formula  symmetry  case  functional  remark  result
Al on Pd(100) in pseudomorphic registry  -  1 monolayer  r2SCAN+rVV10  the slab's magnetism may be an artefact  work function, φ 4.61 eV; shortest distance between the first layer and substrate Pd atoms 2.54 angstrom; average Bader charge of the first-layer atoms 1.25 e; abs(μ_spin) per atom (Hirshfeld, top layer) 0.01 μB
the gas-phase reaction Ga(NMe2)2 → Ga(NMe2) + NMe2  -  -  a collision-limit estimate on r2SCAN-D4//PBE0-D3(BJ)  not checked against measurements  upper-bound log10 k(p→∞) at 200 °C, with k in s⁻¹ 7.2; upper-bound log10 k(p→∞) at 300 °C, with k in s⁻¹ 9.2; upper-bound log10 k(p→∞) at 400 °C, with k in s⁻¹ 10.6
rutile TiO2  -  (110) film at +3% biaxial strain, space group Ima2, the ideal rutile cell's axes a ≤ b  LDA  not checked against measurements; undoped rutile TiO2 comes out much too soft  average Ti polar off-centering along a 0.000 angstrom; average polar displacement of Ti along b 0.000 angstrom; average polar shift of Ti in the c direction 0.055 angstrom
amorphous In-Ga-Zn-O (In:Ga:Zn = 1:1:2)  -  In atom (bonded to 4 O; to 5 O without the defect; 2.32 Å from the defect) at an O vacancy (charge +2; the missing O was bonded to 1 In, 1 Ga and 2 Zn; nearest metals Zn at 1.7 Å, In at 2.3 Å, Ga at 2.5 Å, Zn at 3.1 Å and Zn at 3.3 Å)  r²SCAN  not checked against measurements; a learned potential made the glass; includes a lasting rearrangement of the glass; without the cell's charged background, about 0.2 eV higher per unit of positive charge; with the core hole its sign may differ  initial-state In 1s core-level shift (CLS) from the mean In binding energy in the defect-free film 0.59 eV; In 1s BE shift (initial state only, same atom, defective minus pristine) 0.68 eV
gas-phase reaction Ru(tmm)(CO)2 + HOSiH2OSiH2OH → RuH(OSiH2OSiH2OH)(tmm)(CO)2  -  second reactant: a molecular model of a pair of neighbouring silanols; surface modeled: silica; tmm: trimethylenemethane  transition-state theory with Eckart tunneling on r2SCAN-D4//ωB97X-D3(BJ)  not checked against measurements; in ωB97M-V at 300 °C it's limited by the product's own Gibbs energy, so only an upper bound; the pair has a much lower bound form, so the molecule may stay on the site instead; the new group bends back onto the metal, which a surface may not allow; a proton relay through the neighboring OH wasn't searched, and can be far lower; a species has a lower, rearranged form; needs a change of spin, so may be far slower; a species is a high-lying triplet, not what would really form  log10 of the high-pressure-limit rate constant (cm³ molecule⁻¹ s⁻¹) for the singlet pathway at 100 °C -25.9; log10 of the high-pressure-limit rate constant (cm³ molecule⁻¹ s⁻¹) for the singlet pathway at 200 °C -23.6; log10 of the high-pressure-limit rate constant (cm³ molecule⁻¹ s⁻¹) for the singlet pathway at 300 °C -22.1; log10 of the high-pressure-limit rate constant (cm³ molecule⁻¹ s⁻¹) for the singlet pathway at 400 °C -21.1
amorphous In-Ga-Zn-O (In:Ga:Zn = 1:1:4)  -  O atom (bonded to 1 In, 1 Ga and 2 Zn; 3.73 Å from the defect) at an O vacancy (charge +2; the missing O was bonded to 2 In, 1 Ga and 1 Zn; nearest metals In at 1.9 Å, Zn at 2.0 Å, Ga at 2.4 Å, In at 2.6 Å and Zn at 3.2 Å)  HSE06 on r2SCAN geometries  such values missed their lab check; a learned potential made the glass  C_Q(¹⁷O) 3.01 MHz
surface step Rh(CH2CHCHCH2)* + O* → Rh* + CH2CHCHCH2O* on the Rh(111) surface  -  -  harmonic transition-state theory on optB88-vdW//rev-vdW-DF2  the same calculation in rev-vdW-DF2 missed its lab check on barriers; the saddle is only one stage's, and another may be higher; DFT didn't follow the whole path  log10 of the forward rate coefficient in s⁻¹ per surface site at 200 °C, for unit coverages of the reactants -3.2; log10 of the forward rate coefficient in s⁻¹ per surface site at 300 °C, for unit coverages of the reactants -0.5; log10 of the forward rate coefficient in s⁻¹ per surface site at 400 °C, for unit coverages of the reactants 1.4; lg(k_rev/s⁻¹) at 300 °C, site-normalised, unit coverages 6.7
dissociation of gaseous P(SiH3) into P and SiH3  -  -  CCSD(T)//ωB97X-D3(BJ)  not checked against measurements  ΔE_diss(0 K) 2.54 eV
F_O in amorphous In-Ga-Zn-O (In:Ga:Zn = 3:1:2)  -  at an O site originally bonded to In at 2.07 Å, In at 2.13 Å, In at 2.15 Å  HSE06  a learned potential made the glass; not checked against measurements; one site in one model  ΔE_rxn of O vacancy filling (½F2 reference, charge 0 → +1, E_F = E_C, negative when favored) -5.18 eV; ΔE_rxn of O vacancy filling (½F2 reference, charge +2 → +1, E_F = E_C, negative when favored) -4.15 eV
gas-phase dissociation YCl2(SMe)⁺ → YCl2⁺ + SMe  -  -  ωB97M-V//ωB97X-D3(BJ)  not checked against measurements  ΔE of dissociation at 0 K 1.68 eV
B interstitial within a freestanding 2H-MoTe2 monolayer  -  -  dielectric-dependent range-separated hybrid r2SCAN  -  stable charge state at midgap Fermi level 0.00 e; most positive stable charge state 1 e; lower limit of the stable charge-state range -1 e
fluorinated wurtzite ZnO (10-10) surface with an F coverage of 11.9 nm⁻²  -  reaction Zn* + 2 F* + SiBr4(g) → Zn vacancy + ZnFBr(g) + SiFBr3(g) at a top Zn atom (originally bonded to 4 F and 1 O), 1.34 nm² cell  rev-vdW-DF2//r2SCAN+rVV10  r2SCAN+rVV10 missed its lab check on which materials etch; the surface is metastable, as it has a lower form  net reaction energy per atom removed 0.95 eV
the fcc Cu(111) / CsCl-type IrAl(110) junction  -  listed from the bottom up, matched at 12:5 surface cells, strained by up to 1.7%, each crystal's close-packed rows turned from the last one's by 5°  PBEsol + Landauer transport  the same calculation in r2SCAN missed its lab check on sharp joins of pure metals; an idealized interface  specific resistance 4.75 fΩ m²; mean electron reflectance for upward incidence from the lower Cu 86.8 %; mean electron reflection probability, upper IrAl side 53.9 %; Landauer G/A 0.1481 ×10¹⁵ S/m²
reaction 2 [Al(N(CH3)2)3]2(g) + TiCl4(g) → TiAl2(s) + 2 Al(N(CH3)2)Cl2(g) + 10 CH3NCH2(g) + 5 H2(g)  -  -  RPBE//rev-vdW-DF2  this method missed its lab check, putting depositions too far uphill  electronic energy change of the reaction, ΔE 12.50 eV; Gibbs free energy change at 200 °C for gaseous reactants and products each at 1 bar 0.00 eV; Gibbs free energy change at 300 °C for gaseous reactants and products each at 1 bar -2.21 eV; Gibbs free energy change at 400 °C for gaseous reactants and products each at 1 bar -4.43 eV
amorphous Ga-Zn oxide (Ga:Zn = 1:1)  -  O atom (bonded to 1 Ga and 3 Zn at 1.83 to 2.20 Å), defect-free, quenched sample 2  LAK on r2SCAN geometries  such values missed their lab check; a learned potential made the glass  C_Q(¹⁷O) -1.30 MHz
amorphous InGaZnO4  -  In atom (bonded to 6 O; 3.54 Å from the defect) at interstitial H (charge -1; as a hydroxyl; nearest metals Zn at 2.4 Å, Ga at 2.6 Å, In at 2.6 Å, In at 2.9 Å and Zn at 3.2 Å)  HSE06 on r2SCAN geometries  such values missed their lab check, which had only other elements; a learned potential made the glass; it may ionize in a larger cell; metals trap two of the electrons, and in HSE06 such forms are almost never as stable as charge +1; includes a lasting rearrangement of the glass  ¹¹⁵In quadrupolar coupling constant C_Q -162 MHz
gas-phase dissociative ionization e⁻ + Ir(Me-amd)(C2H4) → Ir(C2H4)⁺ + Me-amd + 2 e⁻  -  Me-amd: N,N'-dimethylacetamidinato  PBE0-D3(BJ)//ωB97X-D3(BJ)  not checked against measurements  thermochemical onset at 0 K 11.07 eV
clean TiN (100) facet  -  reaction Ru(PhEt)(Et-chd) → Ru(PhEt)* + Et-chd* (Ru(PhEt)(Et-chd) = (1-ethyl-1,4-cyclohexadiene)(ethylbenzene)ruthenium) at a full inhibitor layer of aniline (bound by aniline → C6H6N* + ½ H2; 4.5 per nm²), less one molecule per cell,, 1.78 nm² cell  optB88-vdW//r2SCAN+rVV10  not checked against measurements; a higher saddle may lie on the way; from a constrained structure, not a true saddle  saddle-point energy relative to the isolated reactants 1.46 eV; shift of the transition-state energy by the inhibitor, inhibited less uninhibited surface, each at its best site 1.48 eV
reaction Ni(iPr-amd)2* → Ni(CH3CH(CH3)NC(CH3)NC(CH3)CH3)(iPr-amd)* + H* on Al/Ni-terminated NiAl(110) precovered with 21.9 Ni per nm²  -  1.64 nm² cell, iPr-amd: N,N'-diisopropylacetamidinate  r2SCAN+rVV10//rev-vdW-DF2  the same calculation in rev-vdW-DF2 missed its lab check on clean surfaces' barriers; the barrier may be far too high, as the path may not begin at the reactant's lowest pose; the surface itself rearranges; may include the slab's own magnetism  E_TS relative to the gas-phase reactant -2.95 eV
free pair of neutral technetium and tin atoms  -  lowest electronic state found, head-on collision, by centre-of-mass energy  scalar-relativistic r2SCAN  not checked against measurements  turning-point distance for a collision energy of 300 eV 0.947 angstrom; turning-point distance for a collision energy of 1000 eV 0.703 angstrom; turning-point distance for a collision energy of 3000 eV 0.505 angstrom
monoclinic HfO2  P21/c  Sn on Hf's site next to a vacancy of O, charge 0, on the O site with 3 Hf at 2.04 to 2.14 Å  r²SCAN  -  Q_Hf (Bader, single atom at r = 4.0 Å from the defect centre) 2.65 e; Q_Hf (Bader, single atom at r = 4.3 Å from the defect centre) 2.65 e; Q_O (Bader, single atom at r = 4.9 Å from the defect centre) -1.34 e
silicon carbide  F-43m  Shockley partial of 30° character, Burgers vector 1/6⟨112⟩, line along ⟨110⟩, glide plane (111), core structure: shuffle set, without the glide set's core column, dipole array with cores 14 Å apart  HSE06 on r2SCAN geometries  this method missed its lab check; the cell has little or no gap, so it may not be converged; bands overlap or are partly filled  highest occupied level relative to the bulk VBM, over both cores (bulk band gap 2.23 eV) 1.45 eV; lowest unoccupied state above the bulk valence band maximum, over both dislocation cores, for a bulk band gap of 2.23 eV 1.76 eV
AlN(0001), with OH on three in four of the top Al atoms and H2O on the rest  -  band of the O-H stretch of hydrogen-bonded OH2 bonded to Al (the highest in wavenumber of 6 such; one mode per cell), 1.0 nm² cell  r2SCAN+rVV10  not checked against measurements; the slab has an unscreened polarization field; noisy force constants  I_IR per cell (E ⊥ surface) 4.6 km/mol
amorphous In-Ga-Zn-O (In:Ga:Zn = 1:3:6)  -  H atom (of a hydroxyl; nearest O at 0.981 and 1.87 Å; its O has Ga at 1.89 Å (which has 4 O), Zn at 1.99 Å (4 O), Zn at 2.12 Å (5 O)) at interstitial H (charge -1; as a hydroxyl; nearest metals Ga at 2.3 Å, Zn at 2.4 Å, Zn at 2.5 Å, Zn at 2.6 Å and Zn at 2.6 Å)  HSE06 on r2SCAN geometries  such values missed their lab check, which had only other elements; a learned potential made the glass; metals trap two of the electrons, and in HSE06 such forms are almost never as stable as charge +1; includes a lasting rearrangement of the glass  NQCC C_Q for ²H 0.245 MHz; EFG tensor asymmetry 0.08